First-principles data

Compound, Symmetry, Case, Functional, Remark, Result
WNbTe₄, #8, "atomically thin sheet, 1L nanosheet", rev-vdW-DF2, -, work function 5.17 eV
ordered ReO3-type ZrFeF₆, -, "titanium-on-zirconium substitution, on 1 of 4 sublattice sites", r²SCAN, "doubtful: the run may have ended in a false, metastable or unconverged electronic or spin state", density of states within about 0.4 eV of the Fermi level 0.401 states/eV per atom; spin polarisation near the Fermi level -99.97 %
HfNbNiSi2, C2/m, "neutral Hf vacancy, 30-atom cell", OFR2, -, density of states within about 0.4 eV of the Fermi level 0.503 states/eV per atom
AgCuHgSiS4, I-4, "Cl substituting for S, 1 in 16", HSE, -, computed widest gap near the Fermi level 1.165 eV; computed gap between filled and empty levels 0.000 eV